At the r2SCAN+rVV10 on rescaled rev-vdW-DF2 geometries level, a single boron solute atom on a substitutional site 4.6 Å below the (111) surface of platinum (optimized geometry has B off its nominal site) (remark: the same calculation in rev-vdW-DF2 missed its lab check on pure metals) shows a substitution energy (B taken from gaseous BH3 minus 3/2 H2, Pt returned to solid Pt) of -1.06 eV.
At the PBE0-D3(BJ) level, the gas-phase reaction Ba(OEt)2 → Ba(OH)(OEt) + C2H4 (remark: not checked against measurements) shows an activation enthalpy at 298 K (one step) of 246.6 kJ/mol and an activation entropy at 298 K and 1 bar (one step) of 7 J/(mol K).
At the PBE0-D3(BJ)//ωB97X-D3(BJ) level, the gas-phase ion-pair formation e⁻ + H3PO3 → HOPHO⁺ + OH⁻ + e⁻ (parent molecule: phosphonic acid) (remark: not checked against measurements) shows a thermochemical threshold energy at 0 K of 11.69 eV.
At the r2SCAN+rVV10//rev-vdW-DF2 level, the reaction Al(Me-amd)(CH3)* → Al(CH3)* + Me-amd* on Ru(10-15) (Me-amd: N,N'-dimethylacetamidinate) (remark: this method puts whole depositions too far uphill) shows a reaction energy (each species adsorbed separately) of -0.41 eV.
At the r2SCAN meta-GGA level, tetragonal (P42/nmc) Hf0.5Zr0.5O2:Ba with Ba at a cation-site fraction of 3.12% and compensating V_O at an O-site fraction of 1.56% (epitaxially strained to the (111) plane of the polar phase at -3% biaxial strain, in its own lowest-energy orientation, single Zr16Hf15BaO63 SQS) (remark: not checked against measurements; the tetragonal cell is distorted, and is tetragonal only on average) shows a shortest edge of the pseudocubic cell of 5.159 Å, a middle edge of the pseudocubic cell of 5.170 Å and a longest edge of the pseudocubic cell of 5.285 Å.
At the r2SCAN meta-GGA level, an O atom (bonded to 2 In and 2 Zn; 3.14 Å from the defect) at an O vacancy (charge 0; the missing O was bonded to 2 In and 1 Zn; nearest metals In at 1.8 Å, In at 1.9 Å, Zn at 2.0 Å, Ga at 3.0 Å and Zn at 3.4 Å) in amorphous InGaZnO4 (cooled at 3 K/ps) (remark: such values missed their lab check; a learned potential made the glass) shows a quadrupole coupling C_Q of ¹⁷O of 2.15 MHz and a field-gradient asymmetry η of 0.81.
At the HISS level, O-deficient site (V_O) with 2 H added, close to the a-Al2O3/a-SiO2 interface (a-Al2O3 side of interface 1, d = 0.6 Å) (remark: one site in one model; includes a wider rearrangement of the stack; not checked against measurements) shows a binding energy (positive if bound) relative to 2 free H atoms (charge +1 before and after) of 4.32 eV.
According to optB88-vdW//rev-vdW-DF2, the reaction SiBr* → Br* + Si* on Mo(321) (remark: the same calculation in rev-vdW-DF2 missed its lab check; the saddle is mainly another motion than the bond's breaking) has an activation barrier from the adsorbed reactant of 0.20 eV.